Calculated properties

MoTaS4 [P-6m2], biaxial ε∥ = +1%, (0001) plane
functional: PBE+D3(BJ)
strain normal to the (0001) plane: -0.228 %

Ru2TaTi [P4/mmm]
functional: DFT (r2SCAN)
density of states within about 0.2 eV of the Fermi level: 0.742 states/eV per atom
mean Fermi velocity: 3.327 10⁵ m/s